r²SCAN gives a (11-20) slab of RuCuAl4 (R-3m, no. 166) (slab thickness = 8.2 Å) a density of states within about 0.2 eV of the Fermi energy of 0.442 states/eV per atom. r²SCAN gives the (110) surface of RuO2 (Pa-3) (6.8 Å film) a density of states within about 0.2 eV of the Fermi energy of 0.578 states/eV per atom. GGA-PBEsol predicts that a (10-11) slab of hexagonal close-packed rhodium (slab thickness = 10.3 Å) has a density of states within about 0.2 eV of the Fermi energy of 1.705 states/eV per atom. r2SCAN+D4 predicts that the (111) surface of In (Fm-3m) (10.7 Å film) has a density of states within about 0.2 eV of the Fermi energy of 0.364 states/eV per atom. WC predicts that a (100) slab of SrPd2As2 (P4/nmm, no. 129) (slab thickness = 6.7 Å) has a density of states within about 0.2 eV of the Fermi energy of 0.749 states/eV per atom. GGA-PBE gives CaCuAlSb2 (P3m1, no. 156) a density of states within about 0.2 eV of the Fermi energy of 0.099 states/eV per atom. LDA predicts that a (101) slab of tetragonal tungsten disilicide (I4/mmm, no. 139) (slab thickness = 14.9 Å) has a density of states within about 0.2 eV of the Fermi energy of 0.383 states/eV per atom. LDA predicts that the (100) surface of FeB-type TiSi (Pnma) (13.1 Å film) has a density of states within about 0.2 eV of the Fermi energy of 0.581 states/eV per atom. r²SCAN predicts that Pt2Si (P-62m) has a density of states within about 0.2 eV of the Fermi energy of 0.197 states/eV per atom. GGA-PBEsol gives the (010) surface of WSiC2 (Pmn21) (19.9 Å film) (remark: doubtful: the cells may differ in a second way, such as a distortion that only some of them made, so their differences needn't come from the stated change) a density of states within about 0.2 eV of the Fermi energy of 0.654 states/eV per atom. LDA predicts that orthorhombic NiGe (Pnma) has a density of states within about 0.2 eV of the Fermi energy of 0.297 states/eV per atom. r2SCAN+rVV10 gives a two-dimensional (2D) nanosheet of β-molybdenum ditelluride (2-layer slab) a density of states within about 0.2 eV of the Fermi energy of 0.198 states/eV per atom.